{"formula": "cubic Sc2PtPd", "sg": "Fm-3m, no. 225", "case": "neutral palladium on the scandium site (Pd_Sc), 32-site supercell", "xc": "DFT-LDA", "density of states within about 0.4 eV of the Fermi energy [states/eV per atom]": 0.620}
{"formula": "monoclinic ZnPSeS2", "sg": "C2/m, no. 12", "case": "2D form, 2 ML", "xc": "HSE06+D3", "electron affinity [eV]": 3.5}